First-principles data

TASK predicts that a Si vacancy near the interface of SiO2 on Si(001) (model 3) (3.3 Å into the Si from interface 2, at a site bonded to 4 Si) (remark: one site in one model; one charge is only metastable; a nearby site is lower; a lower state of another sort isn't counted; includes a wider rearrangement of the stack; the defect moves or rebonds away from this site; the same calculation in HSE06 missed its lab check) has an E_t − E_v (0/-1), Si of 1.08 eV.